First-principles data

Crystal; Theory; Remark; Allen-Feldman thermal conductivity (600 K) [W/(m K)]
ITO glass (Sn:In = 53:47); r2SCAN+rVV10; "a learned potential made the glass; this method failed its lab check; its conductivities tend to be low"; 0.924
indium zinc silicon oxide glass (Zn/(In+Zn+Si) = 0.25, Si/(In+Zn+Si) = 0.13); r2SCAN+rVV10; "a learned potential made the glass; this method failed its lab check; its conductivities tend to be low"; 0.788